Calculated properties

crystal  space group  case  theory  mean NN distance [Å]  geometric slab thickness excluding atomic radii [Å]  shortest interatomic distance [Å]
Sr₃Au₂Ga₄  C2/m, No. 12  (010) facet, film thickness 9.0 Å  r2SCAN meta-GGA  2.775  7.085  2.527
La₆NSe₃S₂  C2/m, No. 12  (010) facet, film thickness 12.3 Å  r2SCAN meta-GGA  2.776  10.53  2.409
MgZrRh  Pnma, No. 62  (100) facet, film thickness 11.1 Å  r2SCAN meta-GGA  2.596  10.35  2.439
FeIr₂  P3̄m1, No. 164  (112̄0) facet, film thickness 4.0 Å  r2SCAN meta-GGA  2.507  2.508  2.412
Ta₅W₄  I4/mmm, No. 139  (110) facet, film thickness 13.7 Å  r2SCAN meta-GGA  2.745  11.32  2.734
PdPtSb2  P-3m1  (10-10) surface, 7.1 Å film  r2SCAN meta-GGA  2.683  5.699  2.675
NbAu₂  I4/mmm, No. 139  (001) facet, film thickness 12.1 Å  r2SCAN meta-GGA  2.855  10.10  2.849
RuPt₃  P4/mmm, No. 123  (110) facet, film thickness 3.9 Å  r2SCAN meta-GGA  2.583  1.924  2.427